We ran r2SCAN on CrWSi4C6 (P3m1) ((0001) in-plane biaxial strain of +2.4%, no out-of-plane cell relaxation) and found that its magnetization M is 0.18 Bohr magnetons per atom.
We ran MS-PBEl on SnReSSe3 (Pm) and found that its magnetization M is 0.18 Bohr magnetons per atom.